Simulation summary

tantalum hemicarbide (Ta2C) (No. 164), copper on the carbon site (Cu_C), chemical potentials bounded by the elemental phases or spontaneous vacancy formation, competing compounds not considered by r²SCAN (remark: not checked against measurements) -> dissolution energy of Cu from bulk Cu (Ta-rich) 3.80 eV, dissolution energy of Cu from bulk Cu (C-rich) 5.99 eV
an extra Na atom in organosilicate glass (SiCOH) with one methyl group to each Si, charge +1, Fermi level at mid-gap, mean over cells' lowest sites by r2SCAN+rVV10 on r2SCAN geometries (remark: not checked against measurements; the glass is a bond-switching model) -> formation energy with μ_Na = E(bulk Na) -1.29 eV, E_sol (ref. free Na atom) -2.42 eV
excess Cu atom in non-crystalline Si4O5N2, charge state +1, E_F at midgap, averaged over the lowest-energy site of each cell by r2SCAN+rVV10 on r2SCAN geometries (remark: not checked against measurements; a learned potential made the glass) -> formation energy with μ_Cu = E(bulk Cu) 1.33 eV, E_sol (ref. free Cu atom) -2.81 eV
TiAl3 (I4/mmm), Na on Ti's site, rich limits set by the pure elements or spontaneous vacancies, ignoring other compounds by RPBE on r2SCAN geometries (remark: not checked against measurements) -> dissolution energy of Na from bulk Na (Ti-rich) 2.85 eV, dissolution energy of Na from bulk Na (Al-rich) 1.29 eV
low-k organosilicate glass (SiCOH) with a 2:3 CH3:Si ratio (Si27C18O45H54 supercell), one Ar atom, energetically preferred site in one glass model, centered 2.79 Å from the nearest atom of the unperturbed network, closest approach Ar–H at 2.89 Å by PBE0-D3(BJ) on r2SCAN+rVV10 geometries (remark: not checked against measurements; the glass is a bond-switching model) -> E_sol (vs. free gas, < 0 if bound) -0.21 eV
excess Cd atom in non-crystalline Al2O3, defect charge 0, energetically preferred site of each cell, arithmetic mean over cells by PBEsol on r2SCAN geometries (remark: not checked against measurements; a learned potential made the glass) -> formation energy with μ_Cd = E(bulk Cd) 1.90 eV, E_sol (ref. free Cd atom) 0.70 eV
tungsten (W) (No. 229), interstitial helium atom (He_i), He dissolved from He gas into its most stable position, adjacent to 4 W by r2SCAN+rVV10 on rescaled r2SCAN geometries (remark: not checked against measurements) -> solution energy E_sol excluding zero-point energy 6.47 eV, E_sol incl. r2SCAN ZPE 6.56 eV
TiAl (P4/mmm), O trapped at a vacancy of Ti, O next to 2 Al and 3 Ti, including the vacancy's formation, O taken from O2 gas, removed Ti referred to the pure element by r2SCAN+rVV10 on rescaled r2SCAN geometries (remark: not checked against measurements; run without spin, though r2SCAN would give the crystal moments) -> solution energy E_sol excluding zero-point energy -2.14 eV, E_sol incl. r2SCAN ZPE -2.12 eV